First-principles data

Calculations on ordered Ba0.5Ca0.5AgZn in P-3m1 with r2SCAN+SOC yield a density of states within about 0.2 eV of the Fermi level of 0.601 states/eV per atom.
Calculations on a (110) film of Ti3V (about 11 Å thick, with Zr for the outermost Ti) with DFT (PBEsol) (remark: doubtful: the average over energy may be far from the value at the Fermi level itself, and can even change the other way) yield a density of states within about 0.2 eV of the Fermi level of 1.383 states/eV per atom.